Computed values

pyrite-type NiAs2 (space group No. 205) / GGA-PBEsol / density of states within about 0.4 eV of the Fermi energy 0.300 states/eV per atom
RhCo3 (space group No. 187) / r²SCAN / density of states within about 0.4 eV of the Fermi energy 0.826 states/eV per atom / near-E_F spin polarization -56.63 % / largest local spin magnetic moment μ_spin 1.944 Bohr magnetons
YAuZn4 (space group No. 191), Ag_Au, 25% Ag / GGA-PBE / density of states within about 0.4 eV of the Fermi energy 0.427 states/eV per atom
hexagonal MoP, S_P, 25% S / GGA-PBE / density of states within about 0.4 eV of the Fermi energy 0.410 states/eV per atom